| Formula | Symmetry | Functional | Volume [Å³/atom] |
|---|---|---|---|
| Sc-Ir-Ga compound ScIrGa5 | #123 | DFT-PBEsol | 17 |